| compound | space group | system | method | MFA antiferromagnetic ordering temperature T_N from disordered magnetic moments [K] |
|---|---|---|---|---|
| iron palladium phosphide FePdP | P6̄2m | transition: Néel | r2SCAN disordered spins | 694 |